| Compound | System | Method | Remark | Oxygen-17 quadrupolar coupling C_Q [MHz] |
|---|---|---|---|---|
| amorphous InGaZnO₄ generated with a cooling rate of 3 K/ps | O atom (bonded to 1 In and 2 Ga at 1.88 to 2.08 Å), defect-free, quenched sample 8 | LAK on r²SCAN geometries | such values missed their lab check; a learned potential made the glass | 5.17 |